Compound & Case & Theory & Remark & ¹⁷O quadrupolar coupling constant C_Q [MHz] \\
\hline
amorphous InGaZnO4 & O atom (bonded to 1 In, 1 Ga and 2 Zn; 3.89 Å from the defect) at interstitial H (charge +1; as a hydroxyl; nearest metals Zn at 2.4 Å, In at 2.7 Å, In at 2.9 Å, Zn at 2.9 Å and In at 2.9 Å) & LAK on r2SCAN geometries & such values missed their lab check; a learned potential made the glass; includes a lasting rearrangement of the glass & -2.58 \\